abstraction reaction InF3 + CH3 → InF2 + CH3F in the gas phase / ωB97X-D3(BJ) / charge on In in the first product from Hirshfeld population analysis 0.71 e / C-F distance (new bond, second product) 1.39 angstrom / Mayer bond order of the new C-F bond in the second product 0.86 / q_Hirshfeld(C) in product 2 -0.01 e
gas-phase abstraction pathway from In(CH3)3 + Cl to In(CH2)(CH3)2 + HCl / ωB97X-D3(BJ) / charge on In in the first product from Hirshfeld population analysis 0.58 e / Cl-H distance (new bond, second product) 1.28 angstrom / Mayer bond order of the new Cl-H bond in the second product 0.99 / q_Hirshfeld(Cl) in product 2 -0.13 e
abstraction reaction InF3 + SiH3 → InF2 + SiH3F in the gas phase / ωB97X-D3(BJ) / charge on In in the first product from Hirshfeld population analysis 0.71 e / Si-F distance (new bond, second product) 1.61 angstrom / Mayer bond order of the new Si-F bond in the second product 1.06 / q_Hirshfeld(Si) in product 2 0.43 e